First-principles data

[DFT-r2SCAN] amorphous InGaZnO4, O atom (bonded to 1 In, 2 Ga and 1 Zn; 3.21 Å from the defect) at interstitial H (charge -1; as H on metal; nearest metals Ga at 1.7 Å, Zn at 1.7 Å, Zn at 2.8 Å, Ga at 3.1 Å and Zn at 3.2 Å) (remark: not checked against measurements; a learned potential made the glass; usually not the lowest form at this charge; without the cell's charged background, about 0.2 eV higher per unit of positive charge; with the core hole its sign may differ): O 1s binding energy shift without final-state effects, relative to the O average in the defect-free film = -0.34 eV, initial-state oxygen 1s core-electron binding energy minus that of the same atom without the defect = -0.23 eV